Computed values

cytosine monohydrate (C4H7N3O2) (space group P21/c); HSE06+D3 (remark: doubtful); CBM effective mass 6.92 m0
ZrNiGa (space group P-62m), on the lattice of TiNiGa; r2SCAN; average DOS within approximately ±0.2 eV of the Fermi level 0.467 states/eV per atom
Cu2CoSnS4 (space group Fmm2), -2% uniaxial strain along [010]; PBEsol; maximum local spin moment 1.853 Bohr magnetons; E_strained − E_unstrained 2.194 meV atom⁻¹; axial stress under uniaxial loading (tensile positive) -1.807 GPa
Cd2SO4 (space group P2/c); MACE-MPA-0+D3(BJ) (machine-learned potential) (remark: doubtful; without LO-TO splitting); highest phonon wavenumber at q = 0 (without LO–TO splitting) 1079 cm⁻¹